Task: estimate the HSE06 (partly with r2SCAN force constants) + T-matrix and Boltzmann transport result for an indium-on-carbon substitution in 3C-silicon carbide [F-43m] (defect charge +1, spin moment 2 μ_B, concentration 1·10²⁰ cm⁻³, neglecting scattering by free electrons and holes) (remark: the same calculation in r2SCAN missed its lab check on dopants that give free carriers; the defect's scattering is probably a little low; leaves out scattering by the defect's spin or reorientation; may not be converged in the phonon mesh; rough, as its electronic state depends on the k-points).
Answer: relative lowering of the 300 K lattice thermal conductivity 74 % and defect contribution to the thermal resistivity at 300 K 5.3 m K/kW

Q: What does PBEsol (partly with r2SCAN force constants) + T-matrix and Boltzmann transport give for the gold interstitial in zinc-blende gallium arsenide [F-43m] (+1 charge state, 1 × 10²⁰ defects per cm³, excluding phonon scattering by free carriers) (remark: the same calculation in r2SCAN missed its lab check on dopants that give free carriers; the defect's scattering is probably a little low; rough, as an atom is too loosely held to be harmonic)?
A: The relative lowering of the 300 K lattice thermal conductivity is 60 % and the defect contribution to the thermal resistivity at 300 K is 42 m K/kW.

Task: estimate the HSE06 (partly with r2SCAN force constants) + T-matrix and Boltzmann transport result for a manganese-on-gallium substitution in alpha-gallium oxide [R-3c] (charge state +1, 3 unpaired electrons, free-carrier scattering neglected, defect concentration 1 × 10²⁰ cm⁻³, directionally averaged) (remark: the same calculation in r2SCAN missed its lab check on dopants that give free carriers; the defect's scattering is probably a little low; leaves out scattering by the defect's spin or reorientation).
Answer: relative lowering of the 300 K lattice thermal conductivity 3.6 % and defect contribution to the thermal resistivity at 300 K 2.6 m K/kW